DFT results

Pt2Te [P63/mmc], (0001) surface, 17.4 Å film by rVV10 => E_surf 2.0 J m-2
MoTi2Sb [P4/mmm], Ta at the Ti position, sublattice concentration 1/16 by OFR2 => substitution energy E_sub 0.7 eV
UPS [P4/nmm] by MACE-MPA-0 (machine-learned potential) => formation energy -1.2 eV atom⁻¹
Cu2PtRh [R3m] by r2SCAN => D(E) averaged from about 0.2 eV below to about 0.2 eV above E_F 1.067 states/eV per atom, Fermi-surface average of v_F 3.050 10⁵ m/s
IrAl3 [P63/mmc], In substituting for Ir, 25% In by r2SCAN => D(E) averaged from about 0.4 eV below to about 0.4 eV above E_F 0.199 states/eV per atom
Y3Ag3Si2Ge [P-62m], (10-10) surface, 6.0 Å film by r2SCAN => E_surf 1.6 J m-2
Cu5Rh [C2/m] by PET-OMat-S (machine-learned potential) => volume 12 Å3/atom
Au8TaSc [P4/m] by HSE06 => bulk modulus B_0 160 GPa
MoWSiGe3 [Amm2], As at the Ge position (next to 2 Ge, 3 Mo, 3 Si and 2 W), sublattice concentration 1/18 by r2SCAN+SOC => D(E) averaged from about 0.4 eV below to about 0.4 eV above E_F 0.194 states/eV per atom
Cs2Rb4Au6Sb3As [Pm] by N12 => calculated bandgap 1.2 eV
wurtzite MgS, (11-20) slab, d_slab = 18.1 Å by LDA (remark: doubtful: it includes the strain energy of another functional's geometry) => E_surf 0.7 J m-2
Pb8S2Te5Se [P2/m] by PET-OMAD-S (machine-learned potential) => formation energy -0.4 eV atom⁻¹
AgPd3Hf2 [P4mm], (110) slab, d_slab = 9.7 Å by PBEsol => WF 4.4 eV
Hf3Cu4Si2 [P-62m], (10-10) surface, 5.4 Å film by PBEsol => D(E) averaged from about 0.2 eV below to about 0.2 eV above E_F 0.762 states/eV per atom
Ti3Ni4As4 [I-42m], P substituting for As (site 2 of 2), 1 in 12 by DD-RSH-CAM => calculated largest gap near E_F 0.781 eV, calculated ε(lowest unoccupied) − ε(highest occupied) 0.781 eV
Ga3InAg3 [P63/mmc] by PET-OMat-S (machine-learned potential) (remark: without LO-TO splitting) => highest-frequency Γ mode without LO–TO splitting 185 1/cm
Zn3TeSe2 [I212121] by HSE12 => calculated bandgap 1.8 eV
Hf6In2N [Fm-3m] by r2SCAN => cell parameter a 8.884 Å
PdMoTi2 [Fm-3m], (110) slab, d_slab = 6.6 Å by PBEsol => D(E) averaged from about 0.2 eV below to about 0.2 eV above E_F 0.977 states/eV per atom
AgNa2I2Cl [Immm] by MACE-MPA-0 (machine-learned potential) => volume 30 Å3/atom
Ti6PtTe2 [P-62m], (10-10) surface, 6.2 Å film by PBEsol => WF 3.8 eV
SnSe2 [R-3m], isolated sheet, 3-layer by r2SCAN+D3(BJ) => valence band maximum below the vacuum level 6.3 eV
Zn2CdBeS4 [R3m], N at the S position (next to 1 Be and 3 Zn), sublattice concentration 1/16 by r2SCAN+rVV10 (remark: doubtful: it includes the strain energy of another functional's geometry) => substitution energy E_sub 2.8 eV
ZnN4H8Cl2 [C2/m], Br at the Cl position, sublattice concentration 1/6 by GW (G0W0@r2SCAN) => calculated largest gap near E_F 7.101 eV, calculated ε(lowest unoccupied) − ε(highest occupied) 7.101 eV